Na3Ag2AuF6 [C2/m], +0.8% biaxial strain in the (001) plane / HSE06 hybrid DFT / theoretical smallest valence-to-conduction band gap at the same k-point 3.482 eV
In2SnSTe2 [P3m1, #156] / WC / electronic DOS in a window of about ±0.2 eV centered on the Fermi energy 0.471 states/eV per atom
Ta3TeS [Cmcm, #63] / LDA (VWN) / electronic DOS in a window of about ±0.4 eV centered on the Fermi energy 0.599 states/eV per atom
Cu2CdGeS2Se2 [Fmm2], -1.2% biaxial strain in the (001) plane / PET-OMAD-S (machine-learned potential) / volume per atom 20.7 Å3/atom